Task: estimate the PET-MAD-S 1.6 (machine-learned potential) result for rhombohedral Cd$_5$S$_2$Se$_2$Te (space group #160).
Answer: lowest zone-center optical phonon frequency (negative if imaginary) 24.86 cm-1

Task: estimate the PBEsol on HSE06 bands + SOC result for trigonal TiSi$_2$C$_3$ (space group #156) (-1% uniaxial strain along [0001]) (remark: doubtful).
Answer: directionally averaged electron mobility at 300 K 115.8 cm2/V·s, μ$_e$ along the stress axis at 300 K 5.336 cm2/V·s and mean electron mobility transverse to the applied stress at 300 K 171.0 cm2/V·s

Q: What does r²SCAN give for Cd5S2Se3 (space group R3m) (+1% biaxial strain in the (0001) plane) (remark: without LO-TO splitting)?
A: The highest optical phonon frequency at Γ is 286 cm-1.

Q: What does LDA give for tetragonal TiMoRu (space group #129)?
A: The electronic DOS in a window of about ±0.2 eV centered on the Fermi energy is 0.749 states/eV per atom.

Task: estimate the PET-MAD-S 1.6+D3(BJ) (machine-learned potential) result for monoclinic In$_3$GaSe$_3$S (space group #8).
Answer: lowest zone-center optical phonon frequency (negative if imaginary) 42.04 cm-1

Q: What does LDA give for tetragonal ordered Zr$_{0.25}$Hf$_{0.75}$N (space group #139) (on the lattice of ZrTi3N4)?
A: The electronic DOS in a window of about ±0.2 eV centered on the Fermi energy is 0.260 states/eV per atom.

Task: estimate the PBEsol result for cubic K$_2$LiSb (space group #216).
Answer: lowest zone-center optical phonon frequency (negative if imaginary) 92.65 cm-1 and birefringence (n$_e$ − n$_o$) 0.000

Task: estimate the HSE06 result for WInO4 (space group P21/c) (-2.4% uniaxial strain along [100]).
Answer: electronic DOS in a window of about ±0.4 eV centered on the Fermi energy 0.317 states/eV per atom, ΔE vs. the undeformed cell 3.280 meV per atom and uniaxial stress (tension positive) -3.613 GPa

Task: estimate the r2SCAN+rVV10 result for trigonal Hg$_4$Si$_3$GeTe$_4$ (space group #156).
Answer: enthalpy of formation 0.14 eV atom⁻¹

Task: estimate the r2SCAN+D3(BJ) result for monoclinic AlInSi$_2$S$_6$ (space group #8) (+2.4% uniaxial strain along [100]).
Answer: lowest zone-center optical phonon frequency (negative if imaginary) 68.65 cm-1

Q: What does LDA give for trigonal Cu$_2$ZrP$_2$ (space group #164) (+1.5% uniaxial strain along [0001])?
A: The lowest zone-center optical phonon frequency (negative if imaginary) is 112.2 cm-1.

Task: estimate the r²SCAN result for CdZnGa4O8 (space group R3m).
Answer: computed band gap 1.51 eV